crystal	symmetry	system	method	remark	result
beta-Si3N4	-	point defect Pd(Si), charge 0, spin 1, about C1 symmetry, nucleus: Si with 4 N at 1.69 to 1.74 Å, 3.1 Å from the atom with the most spin	HSE06	the ground state is unsure; the isotropic part lacks core polarization	principal ²⁹Si hyperfine value (smallest in size) -2.11 MHz; principal ²⁹Si hyperfine value (middle in size) -2.59 MHz; principal ²⁹Si hyperfine value (largest in size) -4.70 MHz
monoclinic ZrO2	No. 14	Y(Zr)–H(i), charge -1, spin 1/2, about C1 symmetry, nucleus: Zr with 7 O at 2.14 to 2.26 Å and 1 H at 2.35 Å, with the most spin	r2SCAN on HSE06 geometries	not checked against measurements; this charge is never the stable one; the sign means little, as η is near 1	quadrupole coupling eQVzz/h of ⁹¹Zr 8.16 MHz
antimony-doped InP (F-43m) with a dopant concentration of 3.1×10²⁰ atoms/cm³ (1.56% of the phosphorus replaced)	-	ordered neutral dopants, r2SCAN+rVV10 lattice parameters of the pristine host, spin-orbit coupling neglected	LAK on r2SCAN geometries	not checked against measurements	shift of the valence band edge on doping (aligned at the host's cores) 0.050 eV; spectral weight kept by the valence band edge 93 %; share of the valence band edge on Sb 6.9 %; shift of the conduction band edge on doping (aligned at the host's cores) 0.015 eV; spectral weight kept by the conduction band edge 98 %; share of the conduction band edge on Sb 0.4 %
monolayer PtSe2 on a polar monolayer of α-In2Se3-type In2Te3	-	2×2 on √3×√3 cells, rotated by 30°, the polar layer strained to fit, the polar layer's dipole away from PtSe2, which lies on its sixfold side	HSE06 on r2SCAN+rVV10 geometries	not checked against measurements	calculated band gap 1.2 eV
hexagonal GaN	-	Ge(Ga)–Mg(Ga), charge 0, C1 symmetry, local vibrational mode: the 3rd highest of 4, in a phonon gap	r2SCAN	its lab check passed, but had no case like this	isotope shift of the harmonic wavenumber (²⁶Mg in place of ²⁴Mg at the defect's Mg) -5.8 cm-1
amorphous InGaZnO4 of low density (4.75 g/cm³)	-	H atom (neighbours In at 1.79 Å (which has 4 O), In at 2.16 Å (5 O); nearest O at 2.80 and 2.82 Å) at an O vacancy holding one H (charge 0; as H on metal; the missing O was bonded to 2 In, 1 Ga and 1 Zn; nearest metals In at 1.9 Å, In at 2.5 Å, Zn at 2.6 Å, Ga at 2.9 Å and Zn at 3.4 Å)	HSE06 on r2SCAN geometries	a learned potential made the glass; it may ionize in a larger cell; this form is never the stable one in HSE06	net s spin on the atom (in its PAW sphere) 0.003 electrons
amorphous In-Zn mixed oxide with a molar In-to-Zn ratio of 1:5	-	Zn atom (bonded to 4 O at 1.92 to 1.99 Å), melt-quench model no. 3, without defects	HSE06 on r2SCAN geometries	such values missed their lab check; a learned potential made the glass	quadrupole coupling C_Q of ⁶⁷Zn -9.8 MHz
e⁻ + SnH3(bis(trimethylsilyl)amide) → SnH3 + rearranged bis(trimethylsilyl)amide⁺ + 2 e⁻ in the gas phase	-	hmds: bis(trimethylsilyl)amido	r2SCAN-D4//ωB97X-D3(BJ)	not checked against measurements	thermochemical threshold energy at 0 K 8.88 eV